First-principles data

Formula; Space group; System; Theory; Third-order anharmonic force in classically sampled thermal configurations as a percent of the harmonic force; Four-phonon percentage of the total scattering rate of heat-carrying phonons; Percentage contribution of tunneling to thermal conductivity
CoBr2 (cobalt(II) bromide); P-3m1; for T = 300 K; r2SCAN+U+rVV10; 22; 8; 2
PtRb2S2; Immm; for T = 300 K; r2SCAN+rVV10; 20; 10; 2
Sr2CeO4 (distrontium cerate); Pbam; for T = 600 K; r²SCAN; 22; 11; 13
NiBaO2; Cmcm; for T = 600 K; r2SCAN+U; 24; 21; 9